First-principles data

isolated Cr adatom at the B-type step (triangular microfacet) on Ru(0001) | transition-state theory on PBEsol (remark: the same calculation in r2SCAN+rVV10 missed its lab check on barriers; functionals disagree on its spin) | Γ_hop per path for step descent at 25 °C 840 s⁻¹ | Γ_hop per path for step descent at 100 °C 89000 s⁻¹ | Γ_hop per path for step descent at 250 °C 1.8e+07 s⁻¹ | Γ_hop per path for step descent at 400 °C 3.5e+08 s⁻¹
isolated Pd adatom at the B-type step (triangular microfacet) on Pt(111) | transition-state theory on RPBE with PBEsol's prefactor (remark: the same calculation in r2SCAN+rVV10 missed its lab check on barriers; the program warned about an electronic state) | Γ_hop per path for step descent at 25 °C 7500 s⁻¹ | Γ_hop per path for step descent at 100 °C 380000 s⁻¹ | Γ_hop per path for step descent at 250 °C 3.3e+07 s⁻¹ | Γ_hop per path for step descent at 400 °C 4e+08 s⁻¹